Simulation summary

We ran LAK on r²SCAN geometries on Ce_Ti-doped TiO₂ anatase (I41/amd) at 3.12% Ti-site occupancy (9.1×10^20 cm^-3) (periodic array of neutral dopants, at the undoped r2SCAN lattice, no spin-orbit coupling) (remark: not checked against measurements) and found that its mean energy of the Ce f level in the conduction band (above the valence band edge) is 3.25 eV, its bottom of the Ce f level in the conduction band (above the valence band edge) is 2.92 eV, its top of the Ce f level in the conduction band (above the valence band edge) is 3.52 eV, its filling of the Ce f level in the conduction band is 0.0 % and its share on Ce of the Ce f level in the conduction band is 75 %.